compound; system; theory; remark; thermodynamic threshold energy at 0 K [eV]
gas-phase dissociative electron attachment e⁻ + TeCl(OSiMe3) → Te(OSiMe3)⁻ + Cl; -; r²SCAN-D4//ωB97X-D3(BJ); not checked against measurements; 0.80
NiPr2⁺ (rearranged structure) + SbH2⁻ ion-pair channel of electron collisions with SbH2(NiPr2) in the gas phase; -; PBE0-D3(BJ)//ωB97X-D3(BJ); not checked against measurements; 5.22
gas-phase dissociative ionization e⁻ + PMe2(SMe) → PMe2 + SMe⁺ (rearranged) + 2 e⁻; -; ωB97M-V//ωB97X-D3(BJ); not checked against measurements; 10.73
loss of Cl⁻ from SnCl3(NCO) on gas-phase electron attachment to leave neutral SnCl2(NCO); -; CCSD(T)//ωB97X-D3(BJ); not checked against measurements; 0.11
the gas-phase dissociative ionization e⁻ + W(vtms)(CO)4 → W(vtms)(CO)3 + CO⁺ + 2 e⁻; vtms: vinyltrimethylsilane; PBE0-D3(BJ)//ωB97X-D3(BJ); not checked against measurements; 15.60
gas-phase ion-pair formation e⁻ + Se(NH2)(OtBu) → Se(NH2)⁻ + OtBu⁺ (rearranged) + e⁻; -; CCSD(T)//ωB97X-D3(BJ); not checked against measurements; 6.92
gas-phase ion-pair formation e⁻ + TaCl(NMe2) → TaCl⁻ + NMe2⁺ (rearranged) + e⁻; -; PBE0-D3(BJ)//ωB97X-D3(BJ); "not checked against measurements; a ground state's spin is unsure"; 8.97
gas-phase dissociative ionization e⁻ + P(NMe2)3 → P(NMe2)2 + NMe2⁺ (rearranged) + 2 e⁻; -; ωB97M-V//ωB97X-D3(BJ); not checked against measurements; 8.73
gas-phase dissociative ionization e⁻ + PCl2(SMe) → PCl2 + SMe⁺ (rearranged) + 2 e⁻; -; PBE0-D3(BJ)//ωB97X-D3(BJ); not checked against measurements; 10.62
the gas-phase dissociative ionization e⁻ + BBr3(py) → BBr2(py)⁺ + Br + 2 e⁻; py: pyridine; CCSD(T)//ωB97X-D3(BJ); not checked against measurements; 9.07
the gas-phase dissociative ionization e⁻ + Mg(tBu)2 → Mg(tBu)⁺ + tBu + 2 e⁻; -; PBE0-D3(BJ)//ωB97X-D3(BJ); not checked against measurements; 7.97
gas-phase dissociative electron attachment e⁻ + Cu(OH)(iPr-amd) → Cu(iPr-amd)⁻ (rearranged) + OH; iPr-amd: N,N'-diisopropylacetamidinato; PBE0-D3(BJ)//ωB97X-D3(BJ); "not checked against measurements; the double hybrid and the other functionals disagree"; 2.37